Relaxed structures from a DFT study of one impact of a neutral 25 eV Ar atom on initially bare Ru(0001), after adding 15.9 O per nm²; incident along the normal, on a line that passes 0.79 Å from O 1.2 Å above the top and 0.77 Å from Ru at the top

They can include metastable forms, forms that only their symmetry keeps from distorting, and reference structures, such as a clean host or a free molecule. Many lattices were held, and may come from another functional. Learned potentials proposed many of the starting structures, and made any amorphous part.

A slab (28 O and 140 Ru atoms), relaxed in r2SCAN with the first 28 atoms held:
168
Lattice="14.014 -2.697 0 -4.6713 13.485 0 0 0 23.8" pbc="T T F"
Ru 10.121 -1.349 2
Ru 3.114 0 2
Ru 7.786 0 2
Ru 12.457 0 2
Ru 0.779 1.349 2
Ru 5.45 1.348 2
Ru 10.121 1.348 2
Ru 3.114 2.697 2
Ru 7.786 2.697 2
Ru 0.779 4.046 2
Ru 5.45 4.045 2
Ru 10.121 4.046 2
Ru -1.557 5.394 2
Ru 3.114 5.394 2
Ru 7.786 5.394 2
Ru 0.779 6.743 2
Ru 5.45 6.743 2
Ru 10.121 6.743 2
Ru -1.557 8.091 2
Ru 3.114 8.091 2
Ru 7.786 8.091 2
Ru 0.779 9.44 2
Ru 5.45 9.44 2
Ru -1.557 10.788 2
Ru 3.114 10.788 2
Ru 7.786 10.788 2
Ru -3.893 12.137 2
Ru 0.779 12.137 2
Ru 8.565 -1.349 4.047
Ru 13.236 -1.349 4.047
Ru 1.558 0 4.047
Ru 6.229 0 4.047
Ru 10.9 0 4.047
Ru 3.893 1.348 4.047
Ru 8.564 1.348 4.047
Ru 1.557 2.697 4.047
Ru 6.229 2.697 4.047
Ru 10.9 2.697 4.047
Ru -0.778 4.045 4.047
Ru 3.893 4.045 4.047
Ru 8.565 4.045 4.047
Ru 1.557 5.394 4.047
Ru 6.229 5.394 4.047
Ru 10.9 5.394 4.047
Ru -0.778 6.742 4.047
Ru 3.893 6.742 4.047
Ru 8.565 6.742 4.047
Ru 1.557 8.091 4.047
Ru 6.229 8.091 4.047
Ru -0.778 9.439 4.047
Ru 3.893 9.439 4.047
Ru 8.565 9.439 4.047
Ru -3.114 10.788 4.047
Ru 1.557 10.788 4.047
Ru 6.229 10.788 4.047
Ru -0.778 12.136 4.047
Ru 10.122 -1.349 6.17
Ru 3.115 0 6.17
Ru 7.786 0 6.17
Ru 12.457 0 6.17
Ru 0.779 1.348 6.17
Ru 5.45 1.348 6.17
Ru 10.122 1.348 6.17
Ru 3.115 2.697 6.17
Ru 7.786 2.697 6.17
Ru 0.779 4.045 6.17
Ru 5.45 4.045 6.17
Ru 10.122 4.045 6.17
Ru -1.557 5.394 6.17
Ru 3.115 5.394 6.17
Ru 7.786 5.394 6.17
Ru 0.779 6.742 6.17
Ru 5.45 6.742 6.17
Ru 10.122 6.742 6.17
Ru -1.557 8.091 6.17
Ru 3.115 8.091 6.17
Ru 7.786 8.091 6.17
Ru 0.779 9.439 6.17
Ru 5.45 9.439 6.17
Ru -1.557 10.788 6.17
Ru 3.115 10.788 6.17
Ru 7.786 10.788 6.17
Ru -3.892 12.136 6.17
Ru 0.779 12.136 6.17
Ru 8.564 -1.348 8.33
Ru 13.235 -1.348 8.33
Ru 1.557 0 8.33
Ru 6.228 0 8.33
Ru 10.899 0 8.33
Ru 3.892 1.349 8.33
Ru 8.564 1.349 8.33
Ru 1.557 2.697 8.33
Ru 6.228 2.697 8.33
Ru 10.899 2.697 8.33
Ru -0.779 4.046 8.33
Ru 3.892 4.046 8.33
Ru 8.564 4.046 8.33
Ru 1.557 5.394 8.33
Ru 6.228 5.394 8.33
Ru 10.899 5.394 8.33
Ru -0.779 6.743 8.331
Ru 3.892 6.743 8.33
Ru 8.564 6.743 8.33
Ru 1.557 8.091 8.33
Ru 6.228 8.091 8.33
Ru -0.779 9.44 8.33
Ru 3.892 9.44 8.33
Ru 8.564 9.44 8.33
Ru -3.114 10.788 8.331
Ru 1.557 10.788 8.33
Ru 6.228 10.788 8.33
Ru -0.779 12.137 8.33
Ru 10.12 -1.347 10.537
Ru 3.112 0.001 10.538
Ru 7.784 0.001 10.537
Ru 12.455 0.001 10.537
Ru 0.777 1.35 10.537
Ru 5.448 1.35 10.537
Ru 10.119 1.35 10.537
Ru 3.113 2.698 10.537
Ru 7.784 2.698 10.537
Ru 0.777 4.047 10.537
Ru 5.448 4.047 10.537
Ru 10.119 4.047 10.537
Ru -1.559 5.395 10.537
Ru 3.112 5.395 10.537
Ru 7.784 5.395 10.537
Ru 0.777 6.744 10.538
Ru 5.448 6.744 10.537
Ru 10.12 6.744 10.538
Ru -1.559 8.092 10.537
Ru 3.112 8.092 10.538
Ru 7.784 8.092 10.537
Ru 0.777 9.44 10.537
Ru 5.448 9.441 10.537
Ru -1.559 10.79 10.537
Ru 3.113 10.789 10.537
Ru 7.784 10.789 10.537
Ru -3.895 12.138 10.537
Ru 0.777 12.138 10.537
O 8.562 -1.347 11.737
O 13.233 -1.347 11.736
O 1.555 0.002 11.737
O 6.226 0.002 11.738
O 10.898 0.002 11.737
O 3.891 1.35 11.738
O 8.562 1.35 11.737
O 1.555 2.698 11.737
O 6.226 2.699 11.737
O 10.898 2.698 11.737
O -0.781 4.047 11.737
O 3.891 4.047 11.737
O 8.562 4.047 11.737
O 1.555 5.395 11.738
O 6.226 5.395 11.737
O 10.898 5.395 11.738
O -0.781 6.744 11.738
O 3.891 6.744 11.737
O 8.562 6.744 11.737
O 1.555 8.093 11.738
O 6.226 8.092 11.737
O -0.781 9.441 11.737
O 3.891 9.441 11.738
O 8.562 9.441 11.737
O -3.117 10.79 11.738
O 1.555 10.789 11.737
O 6.226 10.79 11.737
O -0.781 12.138 11.738
